Calculated properties

Formula; Symmetry; Functional; Remark; Result
PbS3; P2_1/m; r2SCAN + SOC; The undoped crystal's own electrons and holes change the coefficient by 10 μV/K or more up to 10¹⁸ per cm³ at 600 K and up to 10¹⁹ at 900 K, and the second set's often at heavier doping and lower temperature too. Those values hang on the gap, and on giving electrons and holes the same relaxation time. r2SCAN usually makes a gap too narrow. HSE06 gives these bands a gap of 0.60 eV; "undoped thermopower at 300 K with ∇T along the direction of best electrical conduction 45 μV/K; undoped thermopower at 600 K with ∇T along the direction of best electrical conduction 35 μV/K; undoped thermopower at 900 K with ∇T along the direction of best electrical conduction 31 μV/K; thermoelectric power of the undoped crystal along its second-best conducting axis at 300 K -207 μV/K; thermoelectric power of the undoped crystal along its second-best conducting axis at 600 K -134 μV/K; thermoelectric power of the undoped crystal along its second-best conducting axis at 900 K -98 μV/K"
SrZnBi2; I4/mmm; r2SCAN + SOC; The undoped crystal's own electrons and holes change the coefficient by 10 μV/K or more up to 10²⁰ per cm³ at 300 K, up to 10²¹ at 600 K and up to 10²¹ at 900 K, and the second set's often at heavier doping and lower temperature too. Those values, of which some even have their sign reversed, hang on the overlap, and on giving electrons and holes the same relaxation time. r2SCAN can close a real gap. HSE06 gives these bands no gap; "a-axis Seebeck coefficient αa (undoped, T = 300 K) -34 μV/K; a-axis Seebeck coefficient αa (undoped, T = 600 K) -48 μV/K; a-axis Seebeck coefficient αa (undoped, T = 900 K) -53 μV/K; intrinsic Scc(300 K) 11 μV/K; intrinsic Scc(600 K) 17 μV/K; intrinsic Scc(900 K) 27 μV/K"
MoO3; Pc; r2SCAN + SOC; -; "undoped thermopower at 900 K with ∇T along the direction of best electrical conduction -369 μV/K; thermoelectric power of the undoped crystal along its second-best conducting axis at 900 K -278 μV/K; zero-doping Seebeck coefficient at 900 K in the third most conductive principal direction -580 μV/K"
KAuTe; P6_3/mmc; r2SCAN + SOC; The undoped crystal's own electrons and holes change the coefficient by 10 μV/K or more up to 10²⁰ per cm³ at 300 K, up to 10²⁰ at 600 K and up to 10²⁰ at 900 K, and the second set's often at heavier doping and lower temperature too. Those values, of which some even have their sign reversed, hang on the overlap, and on giving electrons and holes the same relaxation time. r2SCAN can close a real gap; "thermoelectric power of the undoped crystal at 300 K -51 μV/K; thermoelectric power of the undoped crystal at 600 K -64 μV/K; thermoelectric power of the undoped crystal at 900 K -60 μV/K"